We ran GGA-PBEsol on AgAu3Nb (#8) and found that its K0 is 176 GPa.
When AlGa2N4Sc (#65) (+2% biaxial strain in the (010) plane) is calculated with TPSS, the mean atomic volume is 10.0 Å³/atom.
When InMnGaF6 (P312) (+3% biaxial strain in the (0001) plane) is calculated with HSE (remark: doubtful: two programs disagree under PBEsol), the c-axis lattice parameter is 5.756 Å, the mean nearest-neighbour (NN) spacing is 2.048 Å, the d_min(F–first shell) is 1.918 Å and the strain component in the direction normal to (0001) is -3.545 %.
When CuGaHg2STe3 (#8) is calculated with r²SCAN, the mean atomic volume is 28.7 Å³/atom.
When CuHf4Zr (#123) is calculated with SevenNet-l3i5 (machine-learned potential), the min. optical phonon freq. at Γ (imag. as negative) is 38.53 1/cm.
We ran r²SCAN on F2HNa3 (#71) (-1.6% uniaxial strain along [001]) and found that its unit-cell edge length a is 3.306 Å, its unit-cell parameter b is 4.653 Å, its c-axis lattice parameter is 9.711 Å, its calculated density is 2.400 g/cm3, its mean nearest-neighbour (NN) spacing is 2.299 Å and its d_min(H–first shell) is 2.326 Å.
We ran GGA-PBEsol on K4SnGeSe2Te2 (Pm) (remark: without LO-TO splitting) and found that its top zone-centre optical mode is 247 1/cm.
We ran MVS on BaITe (#71) (remark: doubtful) and found that its electron effective mass is 0.42 mₑ.